Calculations on barium indium aluminum telluride (BaInAlTe4) (P4/nbm) with DFT-PBEsol yield a mh* (harmonic average over directions) of 0.735 m0, a modulus of rigidity (Hill average) of 12.47 GPa, an E_Hill of 31.66 GPa, a second-order elastic constant C11 of 36.74 GPa and a second-order elastic constant C12 of 14.53 GPa. Calculations on In2AlGaSSe3 (Pm) with PBEsol+D3(BJ) yield a mh* (harmonic average over directions) of 0.246 m0 and a mixing energy relative to In2Ga2SSe3 and In2Al2SSe3 in the Pm structure of -6.286 meV per atom. Calculations on a sheet of C3NH5Br (P-1) (1 layer) with r2SCAN+D3(BJ) (remark: doubtful) yield a mh* (harmonic average over directions) of 3.649 m0. With r2SCAN+rVV10, we obtain for silver copper fluoride (AgCuF6) (R-3) (remark: doubtful) a mh* (harmonic average over directions) of 1.360 m0. Calculations on strontium silver oxide (SrAgO2) (C2/m) with DFT (LDA) yield a mh* (harmonic average over directions) of 0.637 m0. Calculations on Sb2SeTe2 (P21/m) with r2SCAN+D3(BJ) yield a mh* (harmonic average over directions) of 0.132 m0. Calculations on silver gold mercury selenide (AgAu3Hg4Se4) (P-1) with DFT-r2SCAN (remark: doubtful: it relaxed to a cell whose proportions differ from the given one's by over 8%) yield a mh* (harmonic average over directions) of 0.375 m0. With rVV10, we obtain for Al3As2Sb (Pmn21) a mh* (harmonic average over directions) of 0.305 m0. With r2SCAN+D3(BJ), we obtain for a two-dimensional structure of ZnS2C2O6F6 (R-3) (1 ML) a mh* (harmonic average over directions) of 1.780 m0. With DFT (LDA), we obtain for Cs2HfBr5I (I4mm) a mh* (harmonic average over directions) of 0.906 m0. Calculations on lanthanum iron aluminum oxide (La2FeAlO6) (I4/m) with DFT-r2SCAN (remark: not the ground state) yield a mh* (harmonic average over directions) of 1.542 m0 and a max. atomic spin moment ms of 4.037 μ_B. Calculations on Cu2SiO3 (Cmc21) with DFT-PBEsol (remark: doubtful: it relaxed to a cell whose proportions differ from the given one's by over 8%) yield a mh* (harmonic average over directions) of 1.693 m0, a modulus of rigidity (Hill average) of 20.45 GPa, an E_Hill of 55.62 GPa, a polycrystalline Poisson's ratio ν (Hill average) of 0.360 and a vL (polycrystal) of 4.417 km s⁻¹.